r²SCAN run on Ta₅W₂Re₂Sn (R3̄m) finished: density = 17.22 g/cm³, cohesive energy = 7.57 eV/atom, states at Fermi level = 0.31 per eV per atom
r²SCAN run on Li2PtO2 (Immm), no spin finished: bulk modulus = 103 GPa
r²SCAN+rVV10 run on K₃Na₂Se₄I (R3m) finished: energy of formation = -1.2 eV/atom
r²SCAN+U run on Co₈O₃(PO₄)₄Cl (P1) finished: energy of formation = -1.8 eV/atom